{"compound": "interstitial H in loosely packed, low-density amorphous InGaZnO4 (4.75 g/cm³)", "system": "EF at CBM, ½H2 as reference state, 168-atom structure no. 6", "method": "r2SCAN", "remark": "a learned potential made the glass; not checked against measurements", "site-minimum formation energy, charge +1 [eV]": -1.14, "formation energy E_f at the most favorable site for charge -1, with the -1 state restricted to the hydride [eV]": 0.21}